O-site N in SrO₂ (Pnma, orthorhombic) (4c position, (x, y, z) = (0.37, 0.25, 0.57), μ_i fixed by equilibrium with the crystal's decomposition products) was studied in r2SCAN with HSE06 band edges, where its energy of defect formation with the Fermi level at the gap centre equals 2.52 eV.
Within DFT-r2SCAN, Al at infinite dilution in δ-WN (remark: it replaces W; with a chemical potential of 0.0 eV for the replaced atom) is found to have an enthalpy of solution from the pure element of -1.99 eV.
Within r2SCAN+rVV10, the (110) surface of MgCd7Te8 (F-43m) (ending in Cd4Te4 over MgCd3Te4, from the bulk band edges) is found to have an IP of 5.63 eV.
Within DFT-HSE06, the (110) surface of chalcopyrite AgInSe2 (I-42d) (ending in AgInSe2 over AgInSe2, from the bulk band edges) is found to have an IP of 5.95 eV.